DFT results

r²SCAN+rVV10 run on wurtzite GaN with Be on 4.17% of the cation sites and Hf on 4.17% of the cation sites, stress-free, one quasi-random Ga44Be2Hf2N48 cell, single domain (remark: not checked against measurements) finished: elastic stiffness C11 = 351 GPa, elastic stiffness C12 = 136 GPa, elastic stiffness C13 = 104 GPa, elastic stiffness C33 = 380 GPa, elastic stiffness C44 = 93 GPa